Computed values

CrMnCo2 (P4/mmm) by r²SCAN (remark: metallic, and in good metals electrons carry most of the heat) -> longitudinal wave velocity 5.40 km/s, transverse sound velocity 2.88 km/s, average sound velocity 3.22 km/s, Debye temp. 419 K, glass limit of κ_lat 1.2 W m-1 K-1